Computed values

r2SCAN+rVV10//rev-vdW-DF2 gives CH3CHNCH3* → CH3CNCH3* + H* on Ru(10-11) (remark: not checked against measurements) a reaction energy with each species adsorbed separately of -0.65 eV.